Calculated properties

Within r²SCAN+rVV10, a Cl atom (in Cl3Hf; bonded to Hf) of the adsorbed product of the step HfCl4 → HfCl3* + Cl* on clean Ta(110) surface (coverage 0.81 per nm²) (remark: the product may have lower forms) is found to have a Cl–Hf bond length of 2.33 Å and a vertical distance above the highest heavy atom of the adsorbate-free surface of 4.1 Å.